Calculated properties

Calculations on Ir2Ga9 [Pc] with DFT (r2SCAN) yield a mean atoms-in-molecules (AIM) charge on Ir of -1.37 e and a mean atoms-in-molecules (AIM) charge on Ga of 0.30 e.
With r²SCAN+U, we obtain for Ce6OsBr10 [P-1] a mean atoms-in-molecules (AIM) charge on Ce of 1.63 e, a mean atoms-in-molecules (AIM) charge on Os of -2.48 e and a mean atoms-in-molecules (AIM) charge on Br of -0.73 e.